Calculated properties

According to r2SCAN+rVV10, TiCu2 (space group Cmcm, orthorhombic) has a DOS within ~0.2 eV of EF of 0.511 states/eV per atom.
At the PBEsol level, Y2InGaAl3P7 (space group Cm, monoclinic) (remark: doubtful) shows a conduction-band effective mass of 0.71 mₑ.
According to rev-vdW-DF2, TaNO2F6 (space group C2/m, monoclinic) (at 1 GPa) has a computed E_gap of 3.6 eV.
At the HSE06 level, rhombohedral perovskite BiAlO3 (+1% biaxial strain in the (11-20) plane, other dimensions held) shows a computed E_gap of 4.2 eV.
According to PBEsol, Hf3CdC (space group Cmcm, orthorhombic) has a formation energy from the elements of -0.5 eV per atom.
At the r2SCAN0 level, C5H10N2O7P2 (space group P-1, triclinic) shows a computed E_gap of 7.2 eV.
According to PBEsol, Sn4PbSiN2 (space group P2/m, monoclinic) has a V/N of 19 Å³ per atom.
According to r2SCAN+D3(BJ), C14H24Pb2 (space group C2/m, monoclinic) (remark: doubtful) has a hole effective mass mh* harmonically averaged over directions of 3.354 mₑ.
At the HSE06 level, Hf3Co2Ag3 (space group P-62m) shows a computed E_gap of 0.0 eV.
At the BEEF-vdW level, BaMgAu2Zn (space group F222) (F222 order) shows a DOS within ~0.4 eV of EF of 0.463 states/eV per atom.
According to PBEsol, ordered Ta1.5Nb1.5W (space group Imm2, orthorhombic) (at 4 GPa) has a DOS within ~0.2 eV of EF of 1.008 states/eV per atom.
According to HSE06, W3Ru2Ni (space group P4/mmm, tetragonal) has a formation energy from the elements of 0.1 eV per atom.
At the PBEsol level, U2Mn3Si (space group P63/mmc, hexagonal) (remark: doubtful) shows a volumetric mass density of 13.07 g cm⁻³, an average nearest-neighbor distance of 2.505 angstrom, an a-axis length of 5.053 angstrom, a length of lattice vector c of 7.688 angstrom and an average distance from the Mn site to its 12 nearest neighbors of 2.681 angstrom.
According to AM05, NiSi (space group C2, monoclinic) has a DOS within ~0.4 eV of EF of 0.405 states/eV per atom.
At the PBEsol level, Ag4Al (space group R-3m) (on the lattice of Ag4Sn) shows a bulk modulus B0 of 57 GPa.
According to HSE06, Ag3AlGa2S6 (space group P31c, trigonal) (+1.6% uniaxial strain along [11-20]) has a computed minimum direct energy gap of 2.249 eV.
At the r²SCAN level, Ta3WAl12 (space group Immm, orthorhombic) (+2% biaxial strain in the (001) plane) shows a distance from Al to its farthest first-shell neighbor of 2.902 angstrom and a strain perpendicular to the (001) plane of -0.588 %.
At the PBEsol level, Ti2Ge (space group I4/mcm, tetragonal) shows a bulk modulus B0 of 140 GPa.
According to PET-OMat-S (machine-learned potential), CaRuC (space group P4/nmm, tetragonal) has a Hill shear modulus of 30.68 GPa, a Hill-averaged Young's modulus of 77.54 GPa, a second-order elastic constant C11 of 159.1 GPa, a second-order elastic constant C12 of 51.27 GPa, a second-order elastic constant C13 of 23.34 GPa and a second-order elastic constant C33 of 54.88 GPa.
At the MACE-MPA-0 (machine-learned potential) level, MnAlSi (space group Pnma, orthorhombic) shows a V/N of 12 Å³ per atom.
According to PBEsol, InGeP (space group P63mc, hexagonal) (-3% biaxial strain in the (11-20) plane) has a strain perpendicular to the (11-20) plane of 3.815 %.
At the HSE06 level, AgCo4Ni3 (space group P3m1, trigonal) (-1.5% biaxial strain in the (0001) plane) shows a computed E_gap of 0.0 eV.
At the PBEsol level, GeSn3TeSe3 (space group Immm, orthorhombic) shows a formation energy from the elements of -0.3 eV per atom.
According to TM, Pd3Mg (space group I4/mmm, tetragonal) has an average Fermi velocity of 2.780 10⁵ m/s.
At the rMS-RPBEl level, TiMn2Se6 (space group P-3m1, trigonal) (at 1 GPa) shows a computed E_gap of 0.0 eV.
At the PBEsol level, Ca2N2S (space group C2/c, monoclinic) shows a DOS within ~0.2 eV of EF of 0.500 states/eV per atom.
At the PBEsol level, tetragonal BaTiO3 (space group P4mm) (-2.4% uniaxial strain along [110]) (remark: doubtful) shows a static relative permittivity of 178. Measurements on unstrained BaTiO3 (P4mm) find a static permittivity of 1200 (298 K).
At the PBEsol level, USn (space group P63/mmc, hexagonal) shows a V/N of 28 Å³ per atom.
According to SevenNet-0 (machine-learned potential), W2RuB2 (space group P4/mbm, tetragonal) has a bulk modulus B0 of 343 GPa.
According to HSE06, Sc2OsPd (space group P4/mmm, tetragonal) has a lowest optical-branch frequency at the BZ center (negative for an imaginary mode) of 121.7 cm^-1.
At the EAM (force field) level, Co2NiAl3 (space group P4/mmm, tetragonal) shows a V/N of 13 Å³ per atom.
According to r²SCAN, In4AlAs3Sb2 (space group Imm2, orthorhombic) has a bulk modulus B0 of 54 GPa.